[HSE06 on r2SCAN geometries] reduced-density amorphous InGaZnO4 (ρ = 5.24 g cm⁻³), O atom (bonded to 1 In, 1 Ga and 2 Zn; 3.03 Å from the defect) at an O vacancy (charge 0; the missing O was bonded to 1 In, 1 Ga and 2 Zn; nearest metals Ga at 1.5 Å, In at 1.9 Å, Zn at 2.4 Å, Zn at 2.5 Å and Zn at 3.6 Å) (remark: such values missed their lab check; a learned potential made the glass): C_Q (e²qQ/h) of ¹⁷O = 4.22 MHz